WC-type ruthenium carbide
functional: AM05
calculated energy gap: 0.00 eV

chalcopyrite zinc silicon arsenide
functional: PET-OMAD-S+D3(BJ) (machine-learned potential)
enthalpy of formation: -0.12 eV per atom
measured: formation enthalpy -92.9 kJ/mol

cubic RhCoNb6 (Pm-3, cubic), (1,1) superlattice
functional: hybrid DFT (HSE06)
calculated energy gap: 0.00 eV

tetragonal Ni2ZrSiGe (P4/mmm, tetragonal), (2,2) superlattice
functional: DFT (PBEsol)
D(E) averaged from about 0.4 eV below to about 0.4 eV above EF: 0.629 states/eV per atom

Ba2HFI2 (P21/m), 2 + 2 superlattice
functional: DFT (PBEsol)
directionally averaged hole effective mass (harmonic mean): 1.257 mₑ

Ni3HgAlGa (Pmmm), 1 + 1 superlattice
functional: DFT (r2SCAN)
D(E) averaged from about 0.4 eV below to about 0.4 eV above EF: 0.457 states/eV per atom

trigonal Ti3Zr3CN2 (P-31m, trigonal), (2,2) superlattice
functional: MACE-MPA-0 (machine-learned potential)
C44: 31.04 GPa
Voigt-Reuss-Hill Poisson ratio ν_VRH: 0.326
longitudinal acoustic velocity (polycrystalline average): 6.227 km s⁻¹
vt (polycrystal): 3.168 km s⁻¹
Debye temperature from elastic constants: 431.9 K

orthorhombic SnMg2GeO6 (Amm2, orthorhombic), (2,2) superlattice
functional: GW (G₀W₀@r²SCAN)
calculated energy gap: 4.63 eV

orthorhombic AgInTe2 (silver indium telluride) (Pmn2_1, orthorhombic)
functional: optB88-vdW
enthalpy of formation: -0.20 eV per atom
measured: AgInTe2 (I-42d): formation enthalpy -123 kJ/mol, or -0.3187 eV/atom

Au (Im-3m)
functional: r²SCAN-L
D(E) averaged from about 0.4 eV below to about 0.4 eV above EF: 0.282 states/eV per atom

tetragonal Cs4Cd4P2BiSb (P4mm, tetragonal), (1,1) superlattice
functional: DFT (PBEsol)
enthalpy of formation: -0.33 eV per atom

orthorhombic Pd2MnGe (Cmcm, orthorhombic)
functional: PBEsol+DMFT
calculated energy gap: 0.00 eV